Simulation summary

Task: estimate the r2SCAN+SOC result for Zr₃MgN in Pm3̄m, #221.
Answer: density of states within about 0.4 eV of the Fermi energy 0.514 states/eV per atom

Q: What does r²SCAN give for Ti substituting for Hf in HfZrSn in P31m (1 in 9)?
A: The density of states within about 0.4 eV of the Fermi energy is 0.560 states/eV per atom.

Task: estimate the r²SCAN result for Au₄NiMg₂ in I4/mmm, #139.
Answer: density of states within about 0.4 eV of the Fermi energy 0.326 states/eV per atom

Task: estimate the r2SCAN+SOC result for a neutral Sb vacancy in Ga4NP2Sb in Pmm2 (32-atom cell).
Answer: density of states within about 0.4 eV of the Fermi energy 0.137 states/eV per atom

Task: estimate the LAK result for Ni₆MgAs₂P₂ in Amm2, #38.
Answer: density of states within about 0.4 eV of the Fermi energy 0.512 states/eV per atom

Task: estimate the r²SCAN result for a neutral calcium-on-zinc antisite defect in ZnLaCa in I4mm, #107 (27 atoms/cell).
Answer: density of states within about 0.4 eV of the Fermi energy 0.974 states/eV per atom

Task: estimate the r²SCAN result for InAl5P3As3 in P3m1.
Answer: density of states within about 0.4 eV of the Fermi energy 0.197 states/eV per atom

Q: What does r2SCAN+SOC give for gold on the platinum site (next to 6 Al and 3 Zr) in AlPtZr in P6̄2c, #190 (1 out of 12)?
A: The density of states within about 0.4 eV of the Fermi energy is 0.394 states/eV per atom.

Q: What does HSE06 give for Mn substituting for Mg in Mg2VO4 in Fd-3m (1 in 8)?
A: The density of states within about 0.4 eV of the Fermi energy is 0.000 states/eV per atom, the total spin moment per cell is 9 μB and the highest spin magnetic moment among all atomic sites is 4.356 μB.

Q: What does LDA give for a neutral Al-on-Mg antisite in MgNi2Al in Fm-3m (32-atom cell)?
A: The density of states within about 0.4 eV of the Fermi energy is 0.534 states/eV per atom.

Q: What does BEEF-vdW give for Pd₄RuTi₃ in P4/mmm, #123?
A: The density of states within about 0.4 eV of the Fermi energy is 0.596 states/eV per atom.

Task: estimate the rVV10 result for a neutral vacant sulfur site (site 3 of 3) in Pt₃HfS₃Se₅ in Cm, #8 (24 atoms/cell) (remark: doubtful: it relaxed to a cell whose proportions differ from the given one's by over 8%).
Answer: density of states within about 0.4 eV of the Fermi energy 0.242 states/eV per atom